First-principles data

At the r2SCAN+rVV10 level, neutral antisite Se on the W sublattice in ordered W0.5Mo0.5SeTe in P3m1 (24 atoms per supercell) shows a calculated ε(lowest unoccupied) − ε(highest occupied) of 0.000 eV.

According to CHGNet 0.3.0 (machine-learned potential), a hcp copper(0001) slab (6.2 Å slab) has a γ_surf of 0.86 J/m2. Experimentally, Cu (Fm-3m) has a mean surface energy of 1.75 J/m² (in ultra high vacuum or helium).

At the DFT (LDA) level, a neutral Ga monovacancy (site 1 of 2) in ordered In0.125Ga0.625Al0.25N in I-4m2 (32 atoms per supercell, pure elements as reference) (remark: doubtful: it includes the strain energy of another functional's geometry) shows a formation energy E_f of 7.79 eV.

At the DFT-HSE06 level, the (11-20) surface of Al2AsBi in R3m (8.5 Å film) shows a calculated min. direct gap of 1.626 eV.

According to DFT-PBE, the (110) surface of Cs2PdF6 in Fm-3m (12.6 Å film) has a calculated band-gap energy of 2.02 eV.

At the DFT-PBE level, a (100) surface slab of NbMo5 (slab thickness ca. 8 Å, Miller indices {111} referred to the underlying cubic lattice) shows a cell length a of 4.495 angstrom, a length of lattice vector b of 7.814 angstrom, an average nearest-neighbour interatomic distance of 2.588 angstrom and an out-of-plane distance between the outermost atoms of 6.819 angstrom.

At the LAK level, Mg4ZnCdO6 in Cm (remark: doubtful: it includes the strain energy of another functional's geometry) shows a ΔEf of -2.48 eV per atom.

At the DFT-r2SCAN level, BeZrB in P-6m2 shows a D(E) averaged from about 0.4 eV below to about 0.4 eV above EF of 0.385 states/eV per atom.